compound, case, functional, remark, result
"Ru(0001), with a quarter layer of O in hcp hollows (2×2)", "C atom (bonded to 3 C) of intact adsorbed Pt(MeCp)Me3, coverage 0.99 per nm²", r²SCAN ΔSCF on r²SCAN+rVV10 geometries, "not checked against measurements; partly dissociated, with a bond stretched by over 18%", "core-level C 1s binding-energy shift (relative to C bonded to 3 C and Pt in gaseous Pt(MeCp)Me3, after adding the adsorbate-free surface's work function) -1.63 eV; initial-state part of the C 1s shift (relative to C bonded to 3 C and Pt in gaseous Pt(MeCp)Me3, after adding the adsorbate-free surface's work function) 0.30 eV; final-state (screening) part of the C 1s shift (relative to C bonded to 3 C and Pt in gaseous Pt(MeCp)Me3, after adding the adsorbate-free surface's work function) -1.93 eV"
bare RuAl(110), "C atom (in C5H5; bonded to H and 2 C, and to Ru of the surface; one of 5 alike) of reacted MgCp2 (split into C5H5Mg (on Al and Ru) and C5H5 (on Ru)), coverage 1.00 per nm²", PBEsol ΔSCF on r²SCAN+rVV10 geometries, not checked against measurements; other products may be lower, "core-level C 1s binding-energy shift (relative to C bonded to H, 2 C and Mg in gaseous MgCp2, after adding the adsorbate-free surface's work function) -0.85 eV"
"Si(100)-2×1 surface saturated with H–Si–Si–OH dimers, all oriented the same way within a row", "C atom (in C2H4O2; bonded to 3 H and C) of reacted acetic acid (inserted into a surface Si-Si bond), coverage 0.85 per nm²", PBEsol ΔSCF on r²SCAN+rVV10 geometries, not checked against measurements; other products may be lower, C 1s core-electron binding energy shift (ΔCEBE) relative to C bound to 3 H and C in an isolated AcOH molecule -1.99 eV
α-cristobalite SiO2(101) with 4.9 single silanols per nm², "C atom (in C3H9O3Si; bonded to 2 H, O and Si) of the adsorbed product of the step O-SiMe3* + O3 → O-SiMe2(CH2-OOOH)* (earlier: SiMe3(NMe2) binds at O-H and loses NMe2 as HNMe2), coverage 0.61 per nm²", r²SCAN ΔSCF on r²SCAN+rVV10 geometries, not checked against measurements; the product may have lower forms, EB(C 1s) − EB(C 1s of C bonded to 3 H and one Si in SiMe3(NMe2) gas) 1.65 eV; ΔBE_initial(C 1s) vs. C bonded to 3 H and Si in SiMe3(NMe2)(g) 2.38 eV; final-state contribution to the C 1s core-level shift relative to C bonded to 3 H and Si in gas-phase SiMe3(NMe2) -0.73 eV
bare α-Al2O3(0001), "C atom (bonded to 3 H and N; one of 6 alike) of intact adsorbed SiH(NMe2)3, coverage 0.73 per nm²", r²SCAN ΔSCF on r²SCAN+rVV10 geometries, not checked against measurements, ΔBE(C 1s) vs. C bonded to 3 H and N in SiH(NMe2)3(g) 0.39 eV; initial-state C 1s binding-energy shift vs. C bound to 3 H and N in gas-phase tris(dimethylamino)silane (TDMAS) 1.46 eV; final-state (screening) part of the C 1s shift (relative to C bonded to 3 H and N in gaseous SiH(NMe2)3) -1.07 eV
Ir(111) (clean surface), "C atom (bonded to 3 H and N; one of 2 alike) of intact adsorbed HNMe2, coverage 0.98 per nm²", PBEsol ΔSCF on r²SCAN+rVV10 geometries, not checked against measurements, "core-level C 1s binding-energy shift (relative to C bonded to 3 H and N in gaseous HNMe2, after adding the adsorbate-free surface's work function) -0.48 eV"
surface-hydroxylated m-HfO₂(1̄11) (2.3 OH_t and 2.3 OH_br per nm²), "C atom (in C8H13HfO; bonded to 3 H and C) of the adsorbed product of the step O-H* + Hf(MeCp)2Me(OMe) → O-Hf(MeCp)Me(OMe)* + MeCpH, coverage 0.76 per nm²", r²SCAN ΔSCF on r²SCAN+rVV10 geometries, not checked against measurements; the product may have lower forms, core-level C 1s binding-energy shift (relative to C bonded to 3 H and C in gaseous Hf(MeCp)2Me(OMe)) -0.30 eV; initial-state part of the C 1s shift (relative to C bonded to 3 H and C in gaseous Hf(MeCp)2Me(OMe)) 0.51 eV; final-state (screening) part of the C 1s shift (relative to C bonded to 3 H and C in gaseous Hf(MeCp)2Me(OMe)) -0.81 eV
bare non-crystalline InGaZnO₄, "C atom (in C6H16NSi; bonded to 3 H and C; one of 4 alike) of reacted SiH3(NiPr2) (split into C6H16NSi (on Ga and O) and H (on Zn)), coverage 0.86 per nm²", HSE06 ΔSCF on r²SCAN+rVV10 geometries, "not checked against measurements; one small patch, and a learned potential made the glass; other products may be lower", C 1s core-electron binding energy shift (ΔCEBE) relative to C bound to 3 H and C in an isolated SiH₃(NiPr₂) molecule 0.47 eV
bare Mo(110), "C atom (bonded to O and 2 C, and to Mo of the surface) of intact adsorbed acetone, coverage 0.89 per nm²", PBEsol ΔSCF on r²SCAN+rVV10 geometries, not checked against measurements, "core-level C 1s binding-energy shift (relative to C bonded to O and 2 C in gaseous acetone, after adding the adsorbate-free surface's work function) -3.69 eV"